{"formula": "ordered Cd0.5Mg0.5S", "sg": "Pmn2_1, orthorhombic", "case": "uniaxially strained by +2.4% along [001]", "xc": "r2SCAN+D3(BJ)-ATM", "volume [Å³/atom]": 23.8}